crystal & system & theory & remark & binding energy of the Mo 3d5/2 photoemission line (zero at the Fermi level, calibrated using one measured line) [eV] & Mo 3d5/2 CLS relative to the substrate component [eV] \\
\hline
Mo(110)-(2×1)-O (θ = 1/2, 3-fold hollow sites) & surface Mo atom (bonded to O and 10 Mo, and to Cl of the adsorbate; 1.1 Å below the adsorbate-free surface's top heavy atom; one of 4 alike) beside reacted WCl5 (split into Cl4W (on Mo and O) and Cl (on Mo)), adsorbed at an areal density of 0.89/nm² & PBEsol ΔSCF on r²SCAN+rVV10 geometries & its lab check passed, but had no case like this; other products may be lower & 228.04 & 0.15 \\